DFT (r2SCAN) predicts that BRh (space group P-6m2, hexagonal) has a calculated density of 9.076 g/cm³, a ⟨d_NN⟩ of 2.189 Å, a unit-cell parameter a of 2.973 Å, a unit cell dimension c of 2.718 Å and a mean Rh-site bond distance (CN = 6) of 2.189 Å.

DFT (r2SCAN) predicts that Al2La2S (space group R-3m, rhombohedral) has a calculated density of 4.686 g/cm³, a ⟨d_NN⟩ of 2.821 Å, a unit-cell parameter a of 4.351 Å, a unit cell dimension c of 23.59 Å and a mean S-site bond distance (CN = 6) of 3.015 Å.

DFT (r2SCAN) predicts that AlC2O6Rb (space group R-3, rhombohedral) has a calculated density of 3.169 g/cm³, a ⟨d_NN⟩ of 1.505 Å, a unit-cell parameter a of 4.725 Å, a unit cell dimension c of 18.90 Å and a mean Rb-site bond distance (CN = 6) of 2.859 Å.

DFT (r2SCAN) gives S5Ta2 (space group Cmmm, orthorhombic) a calculated density of 5.041 g/cm³, a ⟨d_NN⟩ of 2.382 Å, a unit-cell parameter a of 4.884 Å, a unit-cell parameter b of 14.86 Å, a unit cell dimension c of 4.740 Å and a mean distance between the S site and its first-shell neighbors of 2.420 Å.

DFT (PBEsol) predicts that Ag2LaSe6Sr2Y (space group Cm, monoclinic) has a calculated density of 5.814 g/cm³, a ⟨d_NN⟩ of 2.809 Å, a unit-cell parameter a of 18.23 Å, a unit-cell parameter b of 4.141 Å, a unit cell dimension c of 8.504 Å and a β (conventional cell) of 103.6 deg.

DFT (r2SCAN) predicts that AgAl4La2Zn3 (space group P-4m2, tetragonal) has a calculated density of 5.653 g/cm³, a ⟨d_NN⟩ of 2.711 Å, a unit-cell parameter a of 4.335 Å, a unit cell dimension c of 10.78 Å and a mean Ag-site bond distance (CN = 4) of 2.586 Å.

DFT (r2SCAN) predicts that CaF6MgRb2 (space group Fm-3m, cubic) has a calculated density of 3.804 g/cm³, a ⟨d_NN⟩ of 2.225 Å, a unit-cell parameter a of 8.481 Å and a mean Mg-site bond distance (CN = 6) of 2.002 Å.

DFT (r2SCAN) gives Pb2GeSi7 (space group Imm2) a calculated density of 4.782 g/cm³, a ⟨d_NN⟩ of 2.443 Å, a unit-cell parameter a of 4.034 Å, a unit-cell parameter b of 4.048 Å, a unit cell dimension c of 29.07 Å and a mean Pb-site bond distance (CN = 4) of 2.627 Å.

DFT (r2SCAN) predicts that C2Ru4SSe (space group P-6m2, hexagonal) has a calculated density of 8.690 g/cm³, a ⟨d_NN⟩ of 2.240 Å, a unit-cell parameter a of 3.286 Å, a unit cell dimension c of 11.02 Å and a mean Ru-site bond distance (CN = 3) of 2.110 Å.

hybrid DFT (HSE06) gives Au5F8La (space group I-4m2, tetragonal) a calculated density of 7.529 g/cm³, a ⟨d_NN⟩ of 2.073 Å, a unit-cell parameter a of 9.148 Å, a unit cell dimension c of 6.725 Å and a mean Au-site bond distance (CN = 4) of 2.506 Å.

DFT (PBEsol) gives Ag4TeS7 (space group P1) a calculated density of 5.064 g/cm³, a ⟨d_NN⟩ of 2.309 Å, a unit-cell parameter a of 6.426 Å, a unit-cell parameter b of 6.492 Å, a unit cell dimension c of 7.694 Å and an avg. NN distance (S) of 2.213 Å.

DFT (r2SCAN) gives NRuTa (space group P4/nmm, tetragonal) a calculated density of 13.72 g/cm³, a ⟨d_NN⟩ of 2.135 Å, a unit-cell parameter a of 3.006 Å, a unit cell dimension c of 7.931 Å and a mean distance between the Ru site and its first-shell neighbors of 2.121 Å.